Relaxed structures from a DFT study of SiH2Cl adsorbed on Si-terminated CoSi2(111) precovered with 0.7 iPr-dad per nm²

They can include metastable forms and reference structures, such as a clean host or a free molecule. Learned potentials proposed many of the starting structures, and made any amorphous part.

A slab (C8ClCo48H18N2Si97), relaxed in rev-vdW-DF2 with the first 72 atoms held:
174
Lattice="13.1029 0 0 -6.5515 11.3475 0 0 0 27.5" pbc="T T F"
Si 4.368 0 6
Si 10.919 0 6
Si 1.092 1.891 6
Si 7.643 1.891 6
Si -2.184 3.783 6
Si 4.368 3.783 6
Si 1.092 5.674 6
Si 7.643 5.674 6
Si -2.184 7.565 6
Si 4.368 7.565 6
Si -5.46 9.456 6
Si 1.092 9.456 6
Co 2.184 0 6.772
Co 8.735 0 6.772
Co -1.092 1.891 6.772
Co 5.46 1.891 6.772
Co 2.184 3.783 6.772
Co 8.735 3.783 6.772
Co -1.092 5.674 6.772
Co 5.459 5.674 6.772
Co -4.368 7.565 6.772
Co 2.184 7.565 6.772
Co -1.092 9.456 6.772
Co 5.459 9.456 6.772
Si 0 0 7.544
Si 6.551 0 7.544
Si 3.276 1.891 7.544
Si 9.827 1.891 7.544
Si 0 3.783 7.544
Si 6.551 3.783 7.544
Si -3.276 5.674 7.544
Si 3.276 5.674 7.544
Si 0 7.565 7.544
Si 6.551 7.565 7.544
Si -3.276 9.456 7.544
Si 3.276 9.456 7.544
Si 2.184 0 9.088
Si 8.735 0 9.088
Si -1.092 1.891 9.088
Si 5.46 1.891 9.088
Si 2.184 3.783 9.088
Si 8.735 3.783 9.088
Si -1.092 5.674 9.088
Si 5.459 5.674 9.088
Si -4.368 7.565 9.088
Si 2.184 7.565 9.088
Si -1.092 9.456 9.088
Si 5.459 9.456 9.088
Co 0 0 9.861
Co 6.551 0 9.861
Co 3.276 1.891 9.861
Co 9.827 1.891 9.861
Co 0 3.783 9.861
Co 6.551 3.783 9.861
Co -3.276 5.674 9.861
Co 3.276 5.674 9.861
Co 0 7.565 9.861
Co 6.551 7.565 9.861
Co -3.276 9.456 9.861
Co 3.276 9.456 9.861
Si 4.368 0 10.633
Si 10.919 0 10.633
Si 1.092 1.891 10.633
Si 7.643 1.891 10.633
Si -2.184 3.783 10.633
Si 4.368 3.783 10.633
Si 1.092 5.674 10.633
Si 7.643 5.674 10.633
Si -2.184 7.565 10.633
Si 4.368 7.565 10.633
Si -5.46 9.456 10.633
Si 1.092 9.456 10.633
Si 6.531 0.007 12.185
Si 3.273 1.888 12.178
Si 9.805 1.892 12.185
Si 0.011 3.77 12.183
Si 6.553 3.767 12.185
Si -3.272 5.676 12.175
Si 3.29 5.66 12.185
Si 0.01 7.575 12.179
Si 6.566 7.584 12.181
Si -3.274 9.479 12.183
Si 3.277 9.453 12.178
Si 6.536 11.345 12.185
Co 10.895 0 12.938
Co -2.178 3.785 12.923
Co 1.096 5.675 12.921
Co 7.644 5.673 12.911
Co -2.183 7.572 12.919
Co 4.379 7.563 12.925
Co 1.1 9.471 12.935
Co 4.353 0.027 12.996
Co 1.097 1.865 12.95
Co 7.624 1.878 12.975
Co 4.379 3.757 12.957
Co -5.451 9.483 12.965
Si 11.999 1.885 13.693
Si 2.185 3.776 13.694
Si 8.735 3.785 13.696
Si -1.082 5.675 13.698
Si 5.468 5.668 13.698
Si -4.365 7.572 13.686
Si 2.19 7.563 13.696
Si -1.092 9.461 13.679
Si 5.456 9.461 13.713
Si 2.179 0.005 13.81
Si 5.461 1.893 13.811
Si 2.172 11.346 13.76
Si -2.168 3.808 15.22
Si 1.088 5.677 15.229
Si 7.659 5.681 15.212
Si -2.164 7.52 15.211
Si 4.379 7.552 15.223
Si 1.111 9.445 15.239
Si 4.333 11.345 15.24
Si 4.335 0.02 15.299
Si 1.065 1.881 15.254
Si 7.636 1.887 15.286
Si 4.359 3.778 15.264
Si -5.448 9.461 15.277
Co 11.989 1.897 15.99
Co 2.17 3.786 15.985
Co 8.755 3.781 15.992
Co -1.08 5.672 16.015
Co 5.462 5.665 15.998
Co -4.363 7.555 15.98
Co 2.187 7.565 16
Co -1.102 9.451 15.955
Co 5.454 9.457 16.016
Co 2.184 0.027 16.229
Co 5.476 1.906 16.215
Co 2.183 11.333 16.185
Si 13.022 0.022 16.636
Si 6.622 3.854 16.642
Si -0.007 11.28 16.619
Si 9.855 1.944 16.668
Si 3.177 1.963 16.734
Si 0 3.783 16.696
Si -3.274 5.676 16.692
Si 3.267 5.688 16.658
Si 6.55 7.546 16.669
Si 0.001 7.574 16.678
Si -3.243 9.359 16.668
Si 3.302 9.398 16.69
N 4.322 1.902 18.13
N -3.727 10.439 18.068
H 4.334 3.977 18.347
H 7.51 9.544 18.34
Si 8.808 0.097 18.502
C 4.603 0.706 18.827
C -2.573 10.866 18.803
C 4.378 3.114 19.031
C -4.804 9.934 19.004
H 10.179 0.035 19.111
H 8.142 1.311 19.089
H 0.857 0.57 19.2
H 6.56 3.021 19.223
H 2.221 3.126 19.341
H -3.835 7.996 19.283
H -2.108 10.087 19.415
H 5.486 0.76 19.471
Cl 1.229 9.896 19.57
C 5.668 3.214 19.839
C -5.37 11.078 19.835
C 3.147 3.146 19.934
C -4.327 8.777 19.884
H 5.751 4.237 20.235
H 7.899 8.321 20.368
H 6.86 10.726 20.405
H 1.932 0.107 20.547
H 3.15 4.071 20.529
H 3.145 2.291 20.627
H 5.682 2.522 20.694
H -3.644 9.108 20.679

A slab (C8ClCo48H18N2Si97), relaxed in rev-vdW-DF2 with the first 72 atoms held:
174
Lattice="13.1029 0 0 -6.5515 11.3475 0 0 0 27.5" pbc="T T F"
Si 4.368 0 6
Si 10.919 0 6
Si 1.092 1.891 6
Si 7.643 1.891 6
Si -2.184 3.783 6
Si 4.368 3.783 6
Si 1.092 5.674 6
Si 7.643 5.674 6
Si -2.184 7.565 6
Si 4.368 7.565 6
Si -5.46 9.456 6
Si 1.092 9.456 6
Co 2.184 0 6.772
Co 8.735 0 6.772
Co -1.092 1.891 6.772
Co 5.46 1.891 6.772
Co 2.184 3.783 6.772
Co 8.735 3.783 6.772
Co -1.092 5.674 6.772
Co 5.459 5.674 6.772
Co -4.368 7.565 6.772
Co 2.184 7.565 6.772
Co -1.092 9.456 6.772
Co 5.459 9.456 6.772
Si 0 0 7.544
Si 6.551 0 7.544
Si 3.276 1.891 7.544
Si 9.827 1.891 7.544
Si 0 3.783 7.544
Si 6.551 3.783 7.544
Si -3.276 5.674 7.544
Si 3.276 5.674 7.544
Si 0 7.565 7.544
Si 6.551 7.565 7.544
Si -3.276 9.456 7.544
Si 3.276 9.456 7.544
Si 2.184 0 9.088
Si 8.735 0 9.088
Si -1.092 1.891 9.088
Si 5.46 1.891 9.088
Si 2.184 3.783 9.088
Si 8.735 3.783 9.088
Si -1.092 5.674 9.088
Si 5.459 5.674 9.088
Si -4.368 7.565 9.088
Si 2.184 7.565 9.088
Si -1.092 9.456 9.088
Si 5.459 9.456 9.088
Co 0 0 9.861
Co 6.551 0 9.861
Co 3.276 1.891 9.861
Co 9.827 1.891 9.861
Co 0 3.783 9.861
Co 6.551 3.783 9.861
Co -3.276 5.674 9.861
Co 3.276 5.674 9.861
Co 0 7.565 9.861
Co 6.551 7.565 9.861
Co -3.276 9.456 9.861
Co 3.276 9.456 9.861
Si 4.368 0 10.633
Si 10.919 0 10.633
Si 1.092 1.891 10.633
Si 7.643 1.891 10.633
Si -2.184 3.783 10.633
Si 4.368 3.783 10.633
Si 1.092 5.674 10.633
Si 7.643 5.674 10.633
Si -2.184 7.565 10.633
Si 4.368 7.565 10.633
Si -5.46 9.456 10.633
Si 1.092 9.456 10.633
Si 6.553 0 12.177
Si 3.285 1.914 12.182
Si 9.834 1.892 12.176
Si 0.003 3.783 12.176
Si 6.566 3.792 12.189
Si 3.278 5.668 12.181
Si 9.81 5.683 12.185
Si -0.016 7.577 12.188
Si 6.555 7.558 12.178
Si 3.287 9.442 12.184
Si -3.286 9.455 12.182
Si 6.55 11.337 12.189
Co 4.363 0.005 12.909
Co 1.097 1.893 12.927
Co 7.656 1.88 12.936
Co -2.18 3.788 12.917
Co 1.086 5.676 12.921
Co 4.381 7.537 12.945
Co 1.102 9.468 12.941
Co 4.357 11.346 12.939
Co 4.385 3.805 12.964
Co 7.636 5.695 12.998
Co -2.212 7.57 12.957
Co 7.646 9.435 12.958
Si 2.182 0.001 13.698
Si -1.09 1.89 13.7
Si 5.467 1.895 13.69
Si 2.186 3.788 13.709
Si 8.739 3.781 13.686
Si -1.1 5.681 13.701
Si 2.179 7.562 13.687
Si 5.456 9.449 13.702
Si -1.095 9.463 13.694
Si 5.468 5.673 13.809
Si -4.37 7.568 13.808
Si 2.191 11.342 13.756
Si 4.365 0.01 15.2
Si 10.898 0.013 15.247
Si 7.674 1.837 15.236
Si 1.094 1.902 15.234
Si -2.163 3.79 15.209
Si 1.078 5.673 15.221
Si 4.351 7.534 15.239
Si 4.384 3.79 15.278
Si 7.633 5.696 15.311
Si -2.21 7.571 15.271
Si 1.103 9.483 15.251
Si 7.631 9.452 15.266
Co -1.094 1.901 16.005
Co 5.468 1.878 15.983
Co 2.186 3.784 16.01
Co 8.727 3.777 15.964
Co -1.085 5.681 16.01
Co 2.166 7.579 15.979
Co -1.076 9.46 15.989
Co 5.437 9.467 15.995
Co -4.374 11.346 15.999
Co 5.465 5.702 16.223
Co -4.364 7.588 16.208
Co 2.192 11.34 16.189
Si -0.009 0.02 16.644
Si 3.19 5.704 16.646
Si -3.207 9.532 16.646
Si 6.498 0.001 16.683
Si 3.275 1.874 16.669
Si 9.855 1.959 16.666
Si 6.582 3.69 16.671
Si 0.002 3.79 16.706
Si -3.228 5.611 16.655
Si 0.004 7.57 16.679
Si 6.451 7.64 16.737
Si 3.296 9.409 16.671
N 6.09 4.762 18.072
N 7.595 7.571 18.135
H 4.21 3.894 18.337
H -5.465 9.646 18.343
Si 8.843 0.09 18.505
C 7.235 5.191 18.815
C 7.862 6.378 18.838
C 5.002 4.272 19.004
C 7.672 8.786 19.03
H 10.231 0.084 19.083
H 8.146 1.277 19.116
H 4.138 6.272 19.195
H -3.249 8.622 19.212
H 5.933 2.317 19.295
H 7.68 4.415 19.447
H 5.517 8.844 19.357
H 8.734 6.437 19.495
Cl 1.379 9.822 19.562
C 4.45 5.428 19.831
C -4.13 8.867 19.827
C 5.453 3.109 19.888
C 6.449 8.844 19.942
H -4.003 9.897 20.19
H 4.566 2.673 20.372
H 3.573 5.09 20.401
H 5.205 5.795 20.543
H 6.475 9.77 20.536
H 6.434 7.99 20.637
H 6.14 3.428 20.686
H -4.137 8.204 20.705

A slab (C8ClCo48H18N2Si97), relaxed in rev-vdW-DF2 with the first 72 atoms held:
174
Lattice="13.1029 0 0 -6.5515 11.3475 0 0 0 27.5" pbc="T T F"
Si 4.368 0 6
Si 10.919 0 6
Si 1.092 1.891 6
Si 7.643 1.891 6
Si -2.184 3.783 6
Si 4.368 3.783 6
Si 1.092 5.674 6
Si 7.643 5.674 6
Si -2.184 7.565 6
Si 4.368 7.565 6
Si -5.46 9.456 6
Si 1.092 9.456 6
Co 2.184 0 6.772
Co 8.735 0 6.772
Co -1.092 1.891 6.772
Co 5.46 1.891 6.772
Co 2.184 3.783 6.772
Co 8.735 3.783 6.772
Co -1.092 5.674 6.772
Co 5.459 5.674 6.772
Co -4.368 7.565 6.772
Co 2.184 7.565 6.772
Co -1.092 9.456 6.772
Co 5.459 9.456 6.772
Si 0 0 7.544
Si 6.551 0 7.544
Si 3.276 1.891 7.544
Si 9.827 1.891 7.544
Si 0 3.783 7.544
Si 6.551 3.783 7.544
Si -3.276 5.674 7.544
Si 3.276 5.674 7.544
Si 0 7.565 7.544
Si 6.551 7.565 7.544
Si -3.276 9.456 7.544
Si 3.276 9.456 7.544
Si 2.184 0 9.088
Si 8.735 0 9.088
Si -1.092 1.891 9.088
Si 5.46 1.891 9.088
Si 2.184 3.783 9.088
Si 8.735 3.783 9.088
Si -1.092 5.674 9.088
Si 5.459 5.674 9.088
Si -4.368 7.565 9.088
Si 2.184 7.565 9.088
Si -1.092 9.456 9.088
Si 5.459 9.456 9.088
Co 0 0 9.861
Co 6.551 0 9.861
Co 3.276 1.891 9.861
Co 9.827 1.891 9.861
Co 0 3.783 9.861
Co 6.551 3.783 9.861
Co -3.276 5.674 9.861
Co 3.276 5.674 9.861
Co 0 7.565 9.861
Co 6.551 7.565 9.861
Co -3.276 9.456 9.861
Co 3.276 9.456 9.861
Si 4.368 0 10.633
Si 10.919 0 10.633
Si 1.092 1.891 10.633
Si 7.643 1.891 10.633
Si -2.184 3.783 10.633
Si 4.368 3.783 10.633
Si 1.092 5.674 10.633
Si 7.643 5.674 10.633
Si -2.184 7.565 10.633
Si 4.368 7.565 10.633
Si -5.46 9.456 10.633
Si 1.092 9.456 10.633
Si 0.002 0.022 12.185
Si 6.557 0 12.176
Si 3.28 1.912 12.183
Si 9.828 1.891 12.178
Si 0.001 3.786 12.18
Si 6.539 3.776 12.19
Si 3.28 5.664 12.178
Si 9.807 5.679 12.184
Si 0.018 7.562 12.187
Si 6.55 7.556 12.181
Si 3.288 9.445 12.185
Si -3.275 9.456 12.176
Co 4.367 0.003 12.917
Co 10.913 0.003 12.944
Co 7.653 1.879 12.938
Co 10.912 3.788 12.919
Co -2.178 7.567 12.924
Co -5.461 9.457 12.911
Co 1.104 9.469 12.94
Co 1.104 1.92 12.962
Co 4.36 3.801 13.001
Co 1.106 5.654 12.952
Co 7.618 5.668 12.958
Co 4.379 7.537 12.95
Si 2.182 0.008 13.683
Si -1.093 1.9 13.704
Si 5.461 1.887 13.689
Si 8.726 3.777 13.71
Si -1.095 5.675 13.693
Si -4.369 7.565 13.699
Si 2.188 7.561 13.699
Si -1.085 9.453 13.697
Si 5.463 9.455 13.687
Si 2.188 3.79 13.813
Si 5.464 5.668 13.804
Si 2.19 11.345 13.757
Si 7.667 1.864 15.244
Si -2.192 3.802 15.211
Si 4.373 7.541 15.247
Si -2.18 7.578 15.23
Si -5.44 9.46 15.209
Si 1.09 9.478 15.246
Si -2.181 11.305 15.2
Si 10.911 0.011 15.253
Si 1.108 1.906 15.274
Si 4.354 3.801 15.313
Si 1.067 5.661 15.255
Si 7.628 5.677 15.274
Co -1.092 1.897 16
Co 5.454 1.881 15.97
Co 8.741 3.777 16.019
Co -1.11 5.691 15.994
Co -4.348 7.562 16
Co 2.175 7.579 15.992
Co -1.082 9.454 16.009
Co 5.458 9.452 15.975
Co -4.366 11.34 15.98
Co 8.746 0.006 16.188
Co 2.186 3.813 16.229
Co 5.47 5.69 16.21
Si 6.598 3.719 16.644
Si 6.621 7.64 16.642
Si 3.297 9.428 16.618
Si 6.551 11.332 16.647
Si 6.493 0.007 16.665
Si 3.309 1.798 16.671
Si 9.865 1.941 16.697
Si -0.088 3.812 16.653
Si -3.269 5.673 16.704
Si 3.18 5.748 16.735
Si -0.001 7.566 16.683
Si -3.277 9.459 16.693
N 2.814 2.871 18.074
N 4.329 5.684 18.129
H 0.946 1.977 18.334
H 4.376 7.761 18.339
Si 2.08 11.263 18.504
C 3.958 3.304 18.817
C 4.589 4.49 18.835
C 1.735 2.356 19.003
C 4.409 6.9 19.025
H 1.348 10.07 19.055
H 8.039 1.128 19.166
H 0.848 4.339 19.224
H 6.59 6.743 19.209
H 2.702 0.414 19.262
H 2.255 6.953 19.347
H 4.402 2.533 19.453
H 5.46 4.547 19.494
Cl 3.953 11.095 19.54
C 1.171 3.491 19.848
C 5.707 6.982 19.823
C 2.206 1.185 19.87
C 3.185 6.963 19.935
H 5.823 8.014 20.188
H 1.325 0.723 20.34
H 0.297 3.131 20.412
H 3.208 7.898 20.515
H 1.92 3.857 20.566
H 3.171 6.116 20.639
H 2.882 1.505 20.676
H 5.701 6.317 20.7

A slab (C8ClCo48H18N2Si97), relaxed in rev-vdW-DF2 with the first 72 atoms held:
174
Lattice="13.1029 0 0 -6.5515 11.3475 0 0 0 27.5" pbc="T T F"
Si 4.368 0 6
Si 10.919 0 6
Si 1.092 1.891 6
Si 7.643 1.891 6
Si -2.184 3.783 6
Si 4.368 3.783 6
Si 1.092 5.674 6
Si 7.643 5.674 6
Si -2.184 7.565 6
Si 4.368 7.565 6
Si -5.46 9.456 6
Si 1.092 9.456 6
Co 2.184 0 6.772
Co 8.735 0 6.772
Co -1.092 1.891 6.772
Co 5.46 1.891 6.772
Co 2.184 3.783 6.772
Co 8.735 3.783 6.772
Co -1.092 5.674 6.772
Co 5.459 5.674 6.772
Co -4.368 7.565 6.772
Co 2.184 7.565 6.772
Co -1.092 9.456 6.772
Co 5.459 9.456 6.772
Si 0 0 7.544
Si 6.551 0 7.544
Si 3.276 1.891 7.544
Si 9.827 1.891 7.544
Si 0 3.783 7.544
Si 6.551 3.783 7.544
Si -3.276 5.674 7.544
Si 3.276 5.674 7.544
Si 0 7.565 7.544
Si 6.551 7.565 7.544
Si -3.276 9.456 7.544
Si 3.276 9.456 7.544
Si 2.184 0 9.088
Si 8.735 0 9.088
Si -1.092 1.891 9.088
Si 5.46 1.891 9.088
Si 2.184 3.783 9.088
Si 8.735 3.783 9.088
Si -1.092 5.674 9.088
Si 5.459 5.674 9.088
Si -4.368 7.565 9.088
Si 2.184 7.565 9.088
Si -1.092 9.456 9.088
Si 5.459 9.456 9.088
Co 0 0 9.861
Co 6.551 0 9.861
Co 3.276 1.891 9.861
Co 9.827 1.891 9.861
Co 0 3.783 9.861
Co 6.551 3.783 9.861
Co -3.276 5.674 9.861
Co 3.276 5.674 9.861
Co 0 7.565 9.861
Co 6.551 7.565 9.861
Co -3.276 9.456 9.861
Co 3.276 9.456 9.861
Si 4.368 0 10.633
Si 10.919 0 10.633
Si 1.092 1.891 10.633
Si 7.643 1.891 10.633
Si -2.184 3.783 10.633
Si 4.368 3.783 10.633
Si 1.092 5.674 10.633
Si 7.643 5.674 10.633
Si -2.184 7.565 10.633
Si 4.368 7.565 10.633
Si -5.46 9.456 10.633
Si 1.092 9.456 10.633
Si 0.001 0.017 12.189
Si 6.533 0.002 12.185
Si 3.267 1.89 12.178
Si 9.824 1.897 12.176
Si 0.016 3.771 12.185
Si 6.543 3.776 12.189
Si -3.277 5.676 12.176
Si 3.28 5.664 12.182
Si 0.019 7.556 12.188
Si 6.566 7.584 12.182
Si -3.282 9.454 12.181
Si 3.275 9.457 12.177
Co 10.902 0.005 12.936
Co 7.647 1.881 12.939
Co -2.181 3.789 12.917
Co 7.643 5.679 12.927
Co -2.179 7.561 12.921
Co 4.374 7.563 12.909
Co 1.097 9.471 12.94
Co -2.216 11.345 12.945
Co 1.113 1.895 12.998
Co 4.348 3.773 12.957
Co 1.11 5.652 12.956
Co -5.449 9.482 12.964
Si 5.455 1.884 13.702
Si 12.008 1.893 13.686
Si 8.733 3.783 13.7
Si -1.082 5.67 13.701
Si 5.462 5.672 13.698
Si -4.364 7.569 13.708
Si 2.191 7.565 13.694
Si -1.092 9.45 13.686
Si 5.459 9.465 13.69
Si 2.179 0.006 13.808
Si 8.726 0.003 13.756
Si 2.187 3.781 13.807
Si 7.664 1.879 15.247
Si -2.188 3.804 15.209
Si 7.651 5.679 15.234
Si -2.178 7.551 15.221
Si 4.377 7.567 15.2
Si -2.203 11.317 15.239
Si 4.304 11.346 15.236
Si 1.116 1.893 15.311
Si 4.37 3.769 15.265
Si 1.109 5.654 15.271
Si -5.461 9.473 15.278
Si 1.109 9.478 15.251
Co 5.48 1.876 15.996
Co 12.01 1.88 15.964
Co 8.744 3.784 16.006
Co -1.089 5.682 16.011
Co 5.461 5.666 15.999
Co -4.368 7.566 16.01
Co 2.179 7.58 15.989
Co -1.071 9.447 15.978
Co 5.444 9.456 15.983
Co 2.205 0.018 16.223
Co 8.724 0.002 16.189
Co 2.201 3.796 16.206
Si 6.573 3.784 16.645
Si 3.306 5.771 16.645
Si -3.207 9.396 16.645
Si 3.391 1.841 16.738
Si 9.871 1.948 16.666
Si -0.079 3.792 16.655
Si -3.271 5.678 16.707
Si 0.001 7.571 16.679
Si 6.536 7.554 16.669
Si 3.303 9.41 16.684
Si -0.052 11.34 16.671
Si 6.456 11.326 16.671
N 1.08 0.088 18.071
N 2.757 2.798 18.135
H 4.533 3.873 18.343
H -5.285 9.373 18.334
Si 8.754 0.141 18.505
C 0.878 1.294 18.815
C 1.592 2.43 18.84
C 3.769 3.475 19.03
C -5.35 10.247 19.002
H 10.127 0.131 19.12
H 8.052 1.341 19.078
H 2.54 5.285 19.205
H -3.186 10.5 19.188
H 5.595 10.076 19.299
H -0.016 1.289 19.448
H 4.892 1.635 19.362
H 1.207 3.214 19.497
Cl 1.257 9.892 19.564
C 3.188 4.643 19.823
C -4.071 10.344 19.825
C 4.43 2.446 19.945
C 6.523 10.057 19.89
H 4.018 5.266 20.188
H 6.59 9.071 20.374
H -3.922 9.412 20.39
H 5.222 2.93 20.536
H -4.128 11.177 20.542
H 3.698 2.01 20.642
H 2.614 4.309 20.7
H 6.458 10.811 20.687
